First-principles data

formula  space group  case  theory  remark  result
vanadium monoxide (VO)  I-4m2  on the lattice of FeO  PBEsol+U  -  density of states within about 0.4 eV of the Fermi level 0.379 states/eV per atom; largest spin moment on one atom 1.880 μB
Al6PAs3Sb2  Cm  -  HSE06@PBE  -  calculated smallest direct gap 1.621 eV
HgZnBr4  -  2D sheet  GGA-PBE  -  electron affinity 4.77 eV
FeCoNi  I4mm  -  MACE-MPA-0 (machine-learned potential)  -  volume 11.3 Å³/atom
TaRuO4  Pmn21  -  HSEsol  -  calculated band gap 0.00 eV
2H-indium arsenide  -  -3% biaxial strain in the (0001) plane, other dimensions held  GFN1-xTB (tight binding)  -  lowest optical phonon at the zone centre (negative if imaginary) -25.54 cm⁻¹
VCoSi  F-43m  +3% biaxial strain in the (001) plane, other dimensions held  GGA-PBEsol  doubtful  mean electronic relative permittivity 28.75; long-wavelength refractive index (mean over directions) 5.361
VNbMo2O10  P4mm  +3.6% shear strain between [001] and [100]  r²SCAN  -  density of states within about 0.4 eV of the Fermi level 0.202 states/eV per atom; spin polarisation near the Fermi level -27.82 %; largest spin moment on one atom 0.799 μB
Cd2SeTe  P3m1  -1.5% biaxial strain in the (0001) plane  PET-OMat-S (machine-learned potential)  -  volume 32.5 Å³/atom
Ba2RuMnBi4  I-4m2  +0.5% biaxial strain in the (001) plane  GGA-PBE  doubtful  lattice constant a 4.627 Å; lattice constant c 23.42 Å; density 8.390 g/cm³; mean distance to the nearest neighbour 3.070 Å; shortest distance from Bi to its first shell of neighbours 2.694 Å; longest distance from Bi to its first shell of neighbours 3.272 Å
Ce2RuAlO6  P4/mmm  -  MACE-MPA-0 (machine-learned potential)  -  energy of formation -2.66 eV/atom
GaBAsP  R3m  +1.5% uniaxial strain along [1-100], other dimensions held  rev-vdW-DF2  -  energy relative to the unstrained cell 2.231 meV/atom; uniaxial stress, positive in tension 2.776 GPa